When Sc<sub>2</sub>ZrAg (P4/mmm) is calculated with r2SCAN meta-GGA, the formation energy per atom is -0.12 eV/atom.
When fergusonite LaNbO4 (C2/c) is calculated with r²SCAN+rVV10, the formation energy per atom is -3.47 eV/atom.
When Mg<sub>14</sub>FeSnSi<sub>8</sub>O<sub>32</sub> (P-1) is calculated with r²SCANh, the formation energy per atom is -2.93 eV/atom.
When Y<sub>5</sub>BiTe<sub>5</sub> (Cm) is calculated with r²SCAN+rVV10, the formation energy per atom is -1.57 eV/atom.
We ran r²SCAN+rVV10 on MnGe<sub>2</sub>Se<sub>4</sub> (C2/m) and found that its formation energy per atom is -0.40 eV/atom.
We ran r²SCAN+rVV10 on RbCu<sub>2</sub>Se<sub>2</sub> (I4/mmm) and found that its formation energy per atom is -0.65 eV/atom.
When ThFeCo4Si3 (P63/m) is calculated with r2SCAN meta-GGA, the formation energy per atom is -0.43 eV/atom.
We ran r2SCAN meta-GGA on Ca5Ge2As6 (Pbam) and found that its formation energy per atom is -1.02 eV/atom.
When Ca2SnSe4 (Pnma) is calculated with r2SCAN meta-GGA, the formation energy per atom is -1.50 eV/atom.
When Sr<sub>3</sub>Cu<sub>2</sub>In<sub>3</sub> (C2/m) is calculated with r2SCAN meta-GGA, the formation energy per atom is -0.38 eV/atom.
When BaAl<sub>2</sub>Si<sub>2</sub> (P-3m1) is calculated with r2SCAN meta-GGA, the formation energy per atom is -0.34 eV/atom.
We ran HSE06+D3 on CuCd<sub>2</sub>AlS<sub>4</sub> (Pmn2<sub>1</sub>) and found that its formation energy per atom is -0.84 eV/atom.
When NaAlTi<sub>3</sub>O<sub>8</sub> (Cm) is calculated with r2SCAN meta-GGA, the formation energy per atom is -3.19 eV/atom.
When MnFe<sub>6</sub>Si (Cmmm) is calculated with r2SCAN meta-GGA, the formation energy per atom is -0.05 eV/atom.
We ran r2SCAN meta-GGA on Ni5Pd2 (Ibam) and found that its formation energy per atom is 0.10 eV/atom.
When aragonite-type neodymium orthoborate is calculated with r2SCAN meta-GGA, the formation energy per atom is -3.29 eV/atom.